First-principles data

Calculations on a Ga atom (bonded to 4 O; 2.29 Å from the defect) at interstitial H (charge -1; as H on metal; nearest metals Ga at 1.6 Å, Ga at 2.3 Å, Ga at 2.6 Å, Ga at 3.0 Å and Ga at 3.2 Å) in amorphous Ga-Zn mixed oxide with a molar Ga-to-Zn ratio of 5:1 with r2SCAN (remark: not checked against measurements; a learned potential made the glass; usually not the lowest form at this charge; without the cell's charged background, about 0.2 eV higher per unit of positive charge; with the core hole its sign may differ) yield a Ga 1s binding energy shift in the initial-state approximation, relative to the Ga mean in the pristine film of -0.24 eV and an initial-state Ga 1s core-level binding energy shift relative to the same atom in the defect-free structure of -0.09 eV.